Task: estimate the r²SCAN result for Hg₆S₄SeTe [P3m1, trigonal] (-3% strain along [112̄0], no Poisson relaxation).
Answer: elastic strain energy 5.712 meV/atom and tension-positive uniaxial stress -2.182 GPa

Q: What does r²SCAN give for AuVF6 [R-3] (+3% uniaxial strain along [0001], other dimensions held)?
A: The elastic strain energy is 0.081 meV/atom and the tension-positive uniaxial stress is 0.812 GPa.

Task: estimate the PET-OMat-S (machine-learned potential) result for Fe8Ag [I4/mmm] (-1.2% biaxial strain in the (001) plane).
Answer: elastic strain energy 1.555 meV/atom and mean in-plane stress σ∥ (positive = tensile) -1.667 GPa

Q: What does PBEsol give for Mg₃Pb₄S₃Se₄ [R3m, rhombohedral] (under +2.25% shear between [112̄0] and [0001])?
A: The elastic strain energy is 1.623 meV/atom and the shearing stress is 0.978 GPa.

Task: estimate the MACE-MPA-0 (machine-learned potential) result for Nb2O5 [Pmma] (+2% biaxial strain in the (001) plane, other dimensions held).
Answer: elastic strain energy 14.22 meV/atom and mean in-plane stress σ∥ (positive = tensile) 8.275 GPa

Task: estimate the rev-vdW-DF2 result for AlCl₆Sb [C2/m, monoclinic] (-0.5% equibiaxial strain in (010)).
Answer: elastic strain energy 0.111 meV/atom and mean in-plane stress σ∥ (positive = tensile) -0.051 GPa

Task: estimate the MEAM (force field) result for Ni₅Pt₇ [Pmm2, orthorhombic] (+2% (010) biaxial strain, out-of-plane dimension fixed).
Answer: elastic strain energy 16.10 meV/atom and mean in-plane stress σ∥ (positive = tensile) 9.028 GPa

Q: What does PET-OMAD-S (machine-learned potential) give for BiNiO3 [R3c] (-1% uniaxial strain along [0001])?
A: The elastic strain energy is 0.497 meV/atom and the tension-positive uniaxial stress is -1.386 GPa.

Q: What does CHGNet 0.3.0 (machine-learned potential) give for wurtzite zinc telluride (-2.4% (101̄0) biaxial strain, out-of-plane dimension fixed)?
A: The elastic strain energy is 11.08 meV/atom and the mean in-plane stress σ∥ (positive = tensile) is -2.437 GPa.

Task: estimate the r²SCAN result for TlSe-type InGaSe2 [I4/mcm] (+2.4% biaxial strain in the (001) plane).
Answer: elastic strain energy 5.108 meV/atom and mean in-plane stress σ∥ (positive = tensile) 1.260 GPa

Task: estimate the PET-MAD-S 1.6 (machine-learned potential) result for Ca₂GeS₄ [P2₁/m, monoclinic] (+1.2% uniaxial strain parallel to [001]).
Answer: elastic strain energy 0.769 meV/atom and tension-positive uniaxial stress 0.868 GPa

Task: estimate the PET-MAD-S 1.6 (machine-learned potential) result for HgS₄SnZn₂ [I4̄2m, tetragonal] (-2% equibiaxial strain in (001)).
Answer: elastic strain energy 2.795 meV/atom and mean in-plane stress σ∥ (positive = tensile) -0.946 GPa

Task: estimate the r²SCAN result for Co3RuAg6Cu6 [Pm] (+0.5% uniaxial strain along [100]) (remark: doubtful).
Answer: elastic strain energy 0.099 meV/atom and tension-positive uniaxial stress 0.619 GPa

Q: What does Stillinger-Weber (force field) give for zinc-blende cadmium telluride [F4̄3m, cubic] (under +1.5% shear between [001] and [110])?
A: The elastic strain energy is 0.429 meV/atom and the shearing stress is 0.266 GPa.

Q: What does PBEsol give for AlSr₂Zn₃ [P6̄m2, hexagonal] (-1% equibiaxial strain in (112̄0)) (remark: doubtful)?
A: The elastic strain energy is 1.606 meV/atom.

Q: What does LDA give for ordered MoS₀.₅Te₁.₅ [P3m1, trigonal] (+3% (0001) biaxial strain, out-of-plane dimension fixed)?
A: The elastic strain energy is 23.67 meV/atom and the mean in-plane stress σ∥ (positive = tensile) is 5.290 GPa.